Lu-substituted polar orthorhombic ZrO2 with Lu on 6.25% of cation sites and 1.56% of the O sites vacant to compensate it, -2% biaxial strain relative to the polar phase's (001) plane, lowest-energy orientation for this phase, one Zr30Lu2O63 SQS cell / DFT-LDA (remark: not checked against measurements) / calculated band gap (counting any defect levels) 3.32 eV
Hf0.5Zr0.5O2 in the monoclinic P21/c phase with cation-site fractions of 3.12% Al and 3.12% Sc and a compensating O-site vacancy fraction of 1.56%, cell and ions relaxed to zero stress, single Hf15Zr15AlScO63 SQS cell / HSE06 on r2SCAN+rVV10 geometries (remark: not checked against measurements) / calculated band gap (counting any defect levels) 5.33 eV
tetragonal (P42/nmc) HfO2 with La on 12.5% of the cation sites and compensating vacancies on 3.12% of the O sites, clamped to the polar phase's (001) plane at +2% biaxial strain, in its own lowest orientation, one quasi-random Hf28La4O62 cell / r2SCAN+rVV10 (remark: not checked against measurements; the tetragonal cell is distorted, and is tetragonal only on average) / calculated band gap (counting any defect levels) 4.55 eV
polar orthorhombic (Pca21) ZrO2 with Ba on 6.25% of the cation sites and compensating vacancies on 3.12% of the O sites, (111) film at +2% biaxial strain, one quasi-random Zr30Ba2O62 cell, lowest unconstrained path found for polarization reversal in 32 formula units / HSE06 on r2SCAN+rVV10 geometries (remark: the polar phase is strongly distorted) / calculated band gap (at the transition state) 5.02 eV